First-principles data

ωB97M-V/SMD//B3LYP-D4 predicts that the intermediate state in Si-O bond cleavage by F⁻(aq) in SiO2 modeled as the cluster Si(OH)2F-OSiH3 (3 further explicit waters, etchant at 1 mol/L, associative path; at this point: adduct) has a Wiberg bond index of the Si–O bond to the leaving group of 0.66, a q_IAO(central Si) of 1.94 e and an IAO partial charge of the leaving oxygen atom of -1.03 e.

transition-state theory on optB88-vdW//r2SCAN+rVV10 predicts that the reaction Ru(tmm)(CO)3 → Ru(tmm)(CO)2* + CO* (Ru(tmm)(CO)3 = tricarbonyl(trimethylenemethane)ruthenium) at a full inhibitor layer of acetic acid (bound by AcOH → C2H3O* + O* + ½ H2; 3.9 per nm²), less one molecule per cell, on bare (110) face of molybdenum (cell footprint 1.54 nm², gas pressure set to 10 Pa) (remark: not checked against measurements; from a constrained structure, not a true saddle; the inhibitors move aside, over an unknown barrier; the top may be a constrained point on the way into the layer; with estimated vibrations) has a log10(net TOF / s⁻¹) at 150 °C, without competing reactions of -11.2, a log10(net TOF / s⁻¹) at 250 °C, without competing reactions of -9.6 and a log10(net TOF / s⁻¹) at 350 °C, without competing reactions of -8.6.

HSE06 on r2SCAN geometries predicts that an H atom (neighbours In at 1.89 Å (which has 5 O), In at 2.04 Å (5 O); nearest O at 2.60 and 2.61 Å) at interstitial H (charge -1; as H on metal; nearest metals In at 1.9 Å, In at 2.0 Å, In at 2.9 Å, In at 3.1 Å and In at 3.1 Å) in amorphous In2O3 (remark: such values missed their lab check, which had only other elements; a learned potential made the glass; usually not the lowest form at this charge) has a quadrupolar coupling C_Q(²H) of 0.037 MHz and an EFG asymmetry parameter η of 0.67.

rev-vdW-DF2//PBE0-D3(BJ) gives the gas-phase reaction Ti(CH3CH(CH3)O)4 → Ti(CH3CH(CH3)O)3(CH3CHO) + CH3 (remark: not checked against measurements) an enthalpy of reaction at 298 K of 328.0 kJ/mol.

HSE06 + one-dimensional multiphonon theory predicts that a Pd atom occupying a Hf lattice site in baddeleyite-type hafnium(IV) oxide (total magnetic moment 1 μB for q = +1 and 0 μB for q = 0) (remark: the host also self-traps holes; from an extrapolated curve; such values missed their lab check badly, and real capture can be far faster) has a direct multiphonon-emission cross section for valence-band hole capture at 300 K, q = 0 of 1.3e-15 cm², a direct multiphonon-emission cross section for valence-band hole capture at 150 K, q = 0 of 1.1e-15 cm², a direct multiphonon-emission cross section for valence-band hole capture at 450 K, q = 0 of 1.4e-15 cm², a direct multiphonon rate coefficient for hole capture at T = 300 K into the defect with initial charge q = 0 of 8.3e-09 cm³/s and a thermal activation energy of σ_p near 300 K, hole capture by the defect in charge state 0 of 0.01 eV.

r2SCAN gives an ordered alloy with Ga substituting for 1 of 4 In atoms in indium monophosphide (InP) (F-43m) (neutral In3GaP4 supercell, space group P-43m, uniaxial tension along [111], all other stress components relaxed) (remark: on a coarse k-mesh that may miss the band edges) a HOMO–LUMO gap at the maximum r2SCAN stress (zero if the dopant introduces carriers) of 0.09 eV.

harmonic transition-state theory on RPBE//rev-vdW-DF2 gives the loss of one O atom from adsorbed PF2O to the Ir(111) surface, leaving PF2* and O* a base-10 logarithm of the forward reaction rate constant in s⁻¹ at 200 °C of -7.5, a base-10 logarithm of the forward reaction rate constant in s⁻¹ at 300 °C of -3.9, a base-10 logarithm of the forward reaction rate constant in s⁻¹ at 400 °C of -1.4 and a log10 of the reverse rate coefficient in s⁻¹ per surface site at 300 °C, for unit coverages of the reacting species of 0.8.

PBEsol on rescaled r2SCAN geometries gives ruthenium monoaluminide (RuAl) (Pm-3m) (remark: not checked against measurements) a bulk ballistic G/A along [10-1] (T = 300 K) of 1.37 ×10¹⁵ S/m².

r2SCAN+rVV10 gives a 2-atom W cluster on bare α-Al2O3(0001) (lowest heaped or upright form) (remark: the heaped form may be barely stable, or a saddle) a shortest W-W distance in the cluster of 2.23 angstrom, a shortest bond length to surface O of 2.14 angstrom, a total Bader charge of the cluster of 0.44 e, a net spin magnetisation of the cluster by Hirshfeld partitioning of 2.1 μB and a cluster–substrate binding energy excluding the relaxation of the detached cluster (positive = bound) of 2.51 eV.

PBEsol at r2SCAN's lattice gives the C-Ge pair (C_{i}–Ge_{Si}) in diamond cubic elemental silicon (q = 0, point group Cs) a minimum C-Si bond distance at the defect in the 64-site cell with one k-point of 1.752 angstrom.

r2SCAN+rVV10 predicts that monoclinic ZrO2, space group P21/c, doped with lead (3.12% of cation sites) and containing 1.56% compensating oxygen vacancies (σ = 0, single SQS configuration, Zr31PbO63) (remark: not checked against measurements) has a Hill bulk modulus, B_H of 153 GPa and a modulus of rigidity (Hill average) of 90 GPa.

HSE06 gives F on O's site next to F on O's site in HfZrO4 (Pc) (an ordered alloy, in its lowest form at each charge) (remark: not checked against measurements) a variation in defect formation energy with Fermi level at the top of the valence band, charge state -2, isotropic volume change of -1.5% of 114 meV, a variation in defect formation energy with Fermi level at the top of the valence band, charge state -2, isotropic volume change of +1.5% of -106 meV, a ΔE_form (-2% biaxial strain, (001) plane, q = -2, E_F at VBM) of -104 meV, a ΔE_form (+2% biaxial strain, (001) plane, q = -2, E_F at VBM) of 61 meV, a ΔE_f (q = -2, E_F = E_VBM) at -1% strain under uniaxial stress along [100] of -86 meV and a ΔE_f (q = -2, E_F = E_VBM) at +1% strain under uniaxial stress along [100] of 78 meV.

r2SCAN ΔSCF predicts that an O atom (bonded to 1 Ti at 1.82 Å and 1 Hf at 1.95 Å with an angle of 119°; 1.9 Å into the monoclinic HfO2(010) from the electrode's outer plane) in a stack of TiN(001)/m-HfO2(010)/TiN(001) (+3.7 O/nm²) (remark: atoms' shifts narrowly missed their lab check; one small model of the interface; the shift's zero is unsure by a few tenths of an eV) has an O 1s core-level shift with respect to the mean binding energy 3–5.5 Å from the metal in m-HfO2(010) of -0.90 eV.

rev-vdW-DF2 gives WOCl(ads) → WCl(ads) + O(ads) on Si-terminated tetragonal WSi2(112) (remark: a much lower path may exist) a transition-state W–O bond length for the bond being broken of 2.31 angstrom, a modulus of the imaginary harmonic frequency of the transition structure on a rigid slab of 139 cm⁻¹, a net Bader charge of the adsorbate at the transition state of -1.25 e and a zero-point energy correction to the forward activation energy of -0.03 eV.

PBEsol predicts that wurtzite GaN with Gd on 33.3% of the cation sites ((0001) film at 0% biaxial strain, one quasi-random Ga32Gd16N48 cell) (remark: not checked against measurements) has a kt² of 8.2 %.

PBEsol + non-self-consistent spin-orbit coupling on rescaled r2SCAN geometries gives a free-standing (11-20) nanofilm (thickness 0.41 nm) of osmium (Os) (P6_3/mmc) (3-atomic-layer film with current flowing along [1-100] at 300 K) (remark: not checked against measurements; functionals differ widely on its moments) a G_ball/W of 4.19 G₀/nm, a specific ballistic conductance G_b/A of 0.793 ×10¹⁵ S/m², a specific ballistic conductance (G/A) divided by its bulk value of 0.726 and a σ/σ_bulk (same constant τ) of 0.245.